[HISS] CdNaAs (001) surface (space group #62), 8.0 Å film: ionization potential = 3.49 eV
[LDA+U] Mn2GeI6 (space group #162) (remark: not the ground state): mean electron mass = 1.44 electron masses
[DFT (r2SCAN)] layered perovskite Sr2RuO4 (space group I4/mmm), Rh substituting for Ru, 1 in 5 (remark: doubtful: the cells may be in different spin or electronic states, so their differences needn't come from the stated change): substitution energy = -0.33 eV
[HSEsol] Sr2AsI, (11-20)-oriented film, about 9 Å thick (on the ordered crystal's own axes), with Sb for the outermost As: theoretical band gap = 1.60 eV
[PBEsol+D3(BJ)] TlCaTeI, Br_{I} in a sheet, 1 in 9 (remark: doubtful): ionization potential = 6.00 eV
[r2SCAN+SOC] PdPt2Y (space group #123): density of states within about 0.4 eV of the Fermi level = 0.664 states/eV per atom
[hybrid DFT (HSE06)] V3Co (space group Pm-3n), W substituting for Co, 1 in 8: density of states within about 0.4 eV of the Fermi level = 0.512 states/eV per atom
[hybrid DFT (HSE06)] anti-ReO3 tricopper nitride, Cr_{Cu}, 2.08% Cr (remark: doubtful: differences from other cells or methods may come from unequal k-meshes, smearings or other settings): largest spin moment on one atom = 3.511 μB